First-principles data

Compound & Space group & System & Functional & Result \\
\hline
film of CuAl(10-1) on Ru(0001), lattice match 3 & - & - & r2SCAN+rVV10 & work of separation 4.02 J/m²; shortest distance across 2.40 Å; contact potential -0.793 eV \\
(110) YCoSi$_{2}$ surface & Cmcm & spin-paired calculation & r2SCAN meta-GGA & work function 3.3 eV \\